Q: What does r²SCAN give for orthorhombic TlNbB2O6 (Pna21)?
A: The E_ST (hole) is 0.87 eV and the depth of the hole polaron level is 2.17 eV.

Q: What does r²SCAN+rVV10 give for the (010) surface of CuInZrS3 (Cmcm) (another cut)?
A: The E_surf is 0.34 J/m2.

Q: What does r²SCAN give for the (101) facet of orthorhombic K6TeS2 (Immm)?
A: The IE (semilocal DFT) is 3.43 eV and the χ (semilocal DFT) is 0.90 eV.

Q: What does r²SCAN give for the (112) facet of tetragonal NdCu2Si2 (I4/mmm)?
A: The E_surf is 1.49 J/m2.

Q: What does HSE06 give for hexagonal ScRhTe (P63mc)?
A: The theoretical electronic band gap is 0.06 eV.

Q: What does r²SCAN give for CaLaAlSiO6 (F-43m)?
A: The volume per atom is 10.1 Å³ per atom.

Q: What does the study of a defect (r²SCAN, against HSE06's band edges) give for the F_i defect in cubic BeAl2O4 (beryllium aluminate) (Fd-3m)?
A: The formation energy of the defect with the Fermi level at mid-gap, under growth conditions that favour it is 4.14 eV and the formation energy of interstitial F at mid-gap, referenced to elemental F is 1.19 eV.

Task: estimate the r²SCAN result for Ba2ScGaSnO3 (P4/nmm).
Answer: volumetric mass density 5.80 g/cc, energy of cohesion 5.27 eV atom⁻¹ and total density of states (TDOS) at E_F 0.058 per eV per atom